Computed values

## amorphous SiO$_{2}$ film surface with an areal OH density of 4.1/nm², tricarbonyl(trimethylenemethane)ruthenium adsorbed on a full inhibitor layer of 1,3-dimethylimidazol-2-ylidene (bound by IMe + H* → C5H9N2*; 0.7 per nm²), 1.45 nm² cell
HSE06-D3(BJ)//r²SCAN+rVV10 results
remark: not checked against measurements; one patch of a glass that a learned potential made; the slab has a lower form
E$_{ads}$ of the molecule (negative = bound): -0.73 eV

## post-abstraction complex for MoO$_{2}$Br$_{2}$ + SiCl$_{3}$ → MoO$_{2}$Br + SiBrCl$_{3}$ (gas phase), doublet
ωB97M-V//ωB97X-D3(BJ) results
remark: not checked against measurements
298 K enthalpy referenced to the isolated reactants: -94.1 kJ/mol

## Si(100)-(2×1), with one NH2 and one H on each dimer, and every NH2 on the same side of the row, band of the Si-H stretch of SiH bonded to three Si (one mode per cell) at the reacting site after the step N-H* + SiMe3(NMe2) → N-SiMe3* + HNMe2, 1.2 nm² cell
PBEsol results
remark: not checked against measurements; the product may have lower forms
IR intensity per cell with the field normal to the surface: 13 km/mol

## silyl-transfer reaction RuCl4 + Si2H6 → Ru(SiH3)Cl3 + SiH3Cl in the gas phase
r²SCAN-D4//ωB97X-D3(BJ) results
remark: not checked against measurements; a ground state's spin is unsure; a species has a lower, rearranged form
molar reaction enthalpy Δ$_{r}$H at T = 298 K: -119.2 kJ/mol

## BH$_{2}$ + NH$_{2}$⁺ product channel in the gas-phase dissociation of BH$_{2}$(NH$_{2}$)⁺
ωB97M-V//ωB97X-D3(BJ) results
remark: not checked against measurements
ΔE$_{diss}$(0 K): 6.79 eV

## wurtzite GaN with B on 8.33% of the cation sites, (0001) film at -1% biaxial strain, one quasi-random Ga44B4N48 cell, uniform polarization reversal through the layered hexagonal structure
PBEsol results
remark: the same calculation in r2SCAN+rVV10 missed its lab check; real films switch at far lower fields
E$_{c}$,int from the path's maximum slope, forward direction: 40.1 MV/cm
ideal coercive field from the steepest point of the switching energy profile, backward: 41.2 MV/cm

## rock salt Ga0.75Sc0.25N with La on 8.33% of the cation sites, stress-free, one quasi-random Ga32Sc12La4N48 cell
r²SCAN+rVV10 results
mean Bader net atomic charge on gallium: 1.63 e
mean Bader net atomic charge on scandium: 1.91 e
mean Bader net atomic charge on lanthanum: 1.84 e
mean Bader net atomic charge on nitrogen: -1.72 e

## gaseous Sb(SH)⁻, doublet, anion of: (sulfanyl)antimony
ωB97X-D3(BJ) results
zero-point vibrational energy (ZPVE): 0.230 eV

## Co(0001) with a terrace Cl coverage of 7.1 nm⁻², etch step *CoCl + *Cl → CoCl2(g) (the Co is an adatom, and takes Cl from the terrace), 0.84 nm² cell
transition-state theory on r²SCAN+rVV10 results
remark: not checked against measurements; the products lie above the transition state
base-10 logarithm of the rate constant over the barrier, in s⁻¹, at 25 °C: 11.4
base-10 logarithm of the rate constant over the barrier, in s⁻¹, at 250 °C: 11.8
base-10 logarithm of the rate constant over the barrier, in s⁻¹, at 600 °C: 12.0

## Li + K system (two neutral atoms in free space), lowest electronic state found, positive if the K end is positive
scalar-relativistic r²SCAN results
dipole moment function μ(R) at R = 0.25 Å: 1.38 D
dipole moment function μ(R) at R = 0.3 Å: 1.20 D
dipole moment function μ(R) at R = 0.35 Å: 1.07 D
dipole moment function μ(R) at R = 0.4 Å: 1.00 D
dipole moment function μ(R) at R = 0.45 Å: 1.06 D
dipole moment function μ(R) at R = 0.5 Å: 1.20 D

## oxygen transfer from adsorbed CO$_{2}$ to the N-terminated ε-TaN(10$\bar{1}$1) surface to form adsorbed CO
r²SCAN+rVV10//rev-vdW-DF2 results
remark: the same calculation in rev-vdW-DF2 missed its lab check
reaction barrier measured from the adsorbed reactant: 0.14 eV
apparent activation barrier, referenced to the gas-phase reactant: -2.76 eV

## gas-phase reaction InH2Br → InHBr + H
PBE0-D3(BJ) results
remark: not checked against measurements
bond-breaking enthalpy at 298 K: 274.5 kJ/mol
molar reaction entropy Δ_rS_m at 298 K and 1 bar: 119 J/(mol K)

## bare Ru(0001), H2O adsorbed on a full inhibitor layer of benzaldehyde (bound by benzaldehyde → C7H5O* + ½ H2; 2.5 per nm²), 1.57 nm² cell
r²SCAN+rVV10 results
remark: includes a rearrangement of the surface
supercell dipole moment change due to adsorption, positive when the positive end points to the vacuum: 0.07 e Å
Δφ on adsorption: -0.08 eV
ZPE correction to E$_{ads}$: 0.13 eV
entropy of adsorption in the harmonic approximation at 250 °C and 1 bar: -169 J/(mol K)

## *CHCHCCHCHO → *CHCHCCHCO + *H over Cu(111)
rev-vdW-DF2 results
remark: not checked against measurements
energy change of the surface reaction, each species adsorbed on its own: 0.47 eV

## S segregated to the coincidence interface between Mo(110) and Ru(0001), one solute atom per 1.05 nm², matched at 15:16 surface cells, rotated by 24.7°, Ru strained by 3% and 0.9%
RPBE results
remark: the same calculation in r2SCAN missed its lab check; an idealized interface, with no sites tried inside the Ru
solute-induced change in the work of separation per solute atom in the Rice-Wang model, solute on the Ru side after fracture (negative = embrittling): -2.76 eV

## Ne + Cd system (two neutral atoms in free space), lowest electronic state found, spin-unrestricted
scalar-relativistic r²SCAN results
N↑ − N↓ at 1.8 Å separation: 0.00
N↑ − N↓ at 2 Å separation: 0.00
N↑ − N↓ at 2.2 Å separation: 0.00
N↑ − N↓ at 2.4 Å separation: 0.00
N↑ − N↓ at 2.6 Å separation: 0.00
N↑ − N↓ at 2.8 Å separation: 0.00

## Pca2_1 ZrO$_{2}$ (100) slab in vacuum (6 cation layers), polar axis c, with 1 HF taken up on each face per 26 Å² cell
HSE06 on r²SCAN+rVV10 geometries results
remark: not checked against measurements; sensitive to the arrangement of H; the k-mesh can miss a band edge
E$_{ea}$ relative to the bulk conduction-band edge (mean of both sides): 3.27 eV

## clean TiN(100), MoO2Cl2 adsorbed on a full inhibitor layer of trichloro(propyl)silane (bound by Si(nPr)Cl3 → SiC3H7Cl2* + Cl*; 1.7 per nm²), less one molecule per cell,, 1.78 nm² cell
transition-state theory on optB88-vdW//r²SCAN+rVV10 results
remark: not checked against measurements; its electronic state is in doubt; with estimated vibrations
Arrhenius activation energy of molecular desorption at 400 °C: 3.84 eV
log10 of the rate constant for non-dissociative desorption in s⁻¹ at 250 °C: -17.9
log10 of the rate constant for non-dissociative desorption in s⁻¹ at 400 °C: -9.6
log10 of the rate constant for non-dissociative desorption in s⁻¹ at 550 °C: -4.4

## wurtzite aluminum nitride (P6$_{3}$mc), point defect $\mathrm{Al_{N}}$, charge +3, spin 1/2, about C1 symmetry, nucleus: N with 4 Al at 1.83 to 1.93 Å, 2.82 Å from the atom with the most spin
DD-PBE0 on HSE06 geometries results
remark: this charge is never the stable one
isotropic part of the nitrogen-14 hyperfine tensor: 16.6 MHz
dipolar hyperfine coupling T of ¹⁴N (A∥ = A$_{iso}$ + 2T): 2.62 MHz
quadrupolar coupling constant C$_{Q}$ for nitrogen-14: -0.28 MHz
net unpaired spin inside the atomic Voronoi polyhedron: 0.058 electrons

## gas-phase reaction Ru(acac)2(CO)2 + H2 → RuH(acac)(CO)2 + Hacac, acac: acetylacetonato
r²SCAN-D4//PBE0-D3(BJ) results
remark: not checked against measurements
ΔH(298 K) of reaction: 65.7 kJ/mol

## gas-phase reaction Ti(NHtBu)4 → Ti(NHtBu)3 + NHtBu
ωB97M-V//PBE0-D3(BJ) results
remark: not checked against measurements
bond-breaking enthalpy at 298 K: 330.3 kJ/mol
Gibbs energy change on reaction at 298 K and 1 bar: 269 kJ/mol
Gibbs energy change on reaction at 500 K and 1 bar: 224 kJ/mol
Gibbs energy change on reaction at 700 K and 1 bar: 180 kJ/mol

## the gas-phase dissociative ionization e⁻ + AlMe(dmae) → AlMe + dmae⁺ (rearranged) + 2 e⁻, dmae: 2-dimethylaminoethoxo
PBE0-D3(BJ)//ωB97X-D3(BJ) results
remark: not checked against measurements
0 K thermochemical threshold energy: 9.01 eV

## O interstitial in 3:2:1 (In:Ga:Zn) amorphous In-Ga-Zn oxide, at a site where it rests at charge 0 as a peroxide ion, with O bonded to In at 2.14 Å, In at 2.14 Å, and O bonded to Zn at 1.96 Å, In at 2.24 Å, Zn at 2.30 Å, Fermi level at the conduction band minimum, against ½O2
HSE06 results
remark: a learned potential made the glass; not checked against measurements, and a related check on crystals missed; a single hole may be bound too weakly; one site in one model
formation energy at charge -1: 0.22 eV

## bare Rh(111) slab, surface Rh atom (bonded to 9 Rh, and to O of the adsorbate; 0.1 Å above the adsorbate-free surface's top heavy atom; one of 2 alike) beside intact adsorbed HCHO, coverage 1.01 per nm²
r²SCAN on r²SCAN+rVV10 geometries results
atoms-in-molecules (AIM) charge on Rh in the ground state: 0.14 e
Bader charge of Rh with the core hole (hole charge included): 0.01 e